{"compound": "Ga₆PAs₅ (010) surface", "space_group": "Cm, no. 8", "system": "6.0 Å film", "method": "GGA-PBEsol", "electron affinity [eV]": 4.90}